DFT results

Task: estimate the r²SCAN result for monoclinic Mg2SnBeSe4 (No. 12).
Answer: average distance from the Be site to its 6 nearest neighbors 2.637 Å